Calculated properties

formula	symmetry	case	functional	remark	³¹P isotropic hyperfine interaction a_iso [MHz]	b(³¹P) (A∥ = a + 2b) [MHz]
zinc-blende GaP	F-43m	N on P's site next to O on P's site, charge 0, spin 1/2, about Cs symmetry, nucleus: P with 4 Ga at 2.35 to 2.43 Å, 2.43 Å from the atom with the most spin, mean of 2 alike	DD-PBE0 on HSE06 geometries	the isotropic part lacks core polarization	132	20.7